Calculated properties

| compound | space group | theory | magnetization M [μB/atom] |
|---|---|---|---|
| Hg<sub>4</sub>Hf<sub>5</sub>N<sub>4</sub> | P-6m2 | r2SCAN | 0.00 |
| zircon-type TaBO<sub>4</sub> | - | r2SCANh | 0.00 |